Simulation summary

TiO2 in the rutile structure with Al on 2 of the Ti sites and 1 O site left vacant in 8 formula units, lowest arrangement found, (110) film strained 50% of the way to the lattice of IrO2, space group Cm; r²SCAN+rVV10 (remark: not checked against measurements; the film keeps a shear from its dopants' order); in-plane misfit strain from the basal lattice constant (tensile positive) -0.66 %; imposed in-plane lattice strain via the c-axis length (+ = tensile) 3.51 %